DFT results

1. hydroxylated α-cristobalite SiO₂(101) surface with a single-silanol density of 4.9 OH/nm², etch step (*O)3Si(OH) + HF(g) → (*O)2SiF(OH) + *OH (HF breaking the Si-O back bond, with a neighbouring group of the surface as the proton's relay), surface unit cell of 1.63 nm²: ωB97M-V//r2SCAN+rVV10 with a CCSD(T) cluster correction (remark: not checked against measurements) adsorption energy before reaction (negative if bound) -0.62 eV, energy of reaction, separated reactants to product 0.25 eV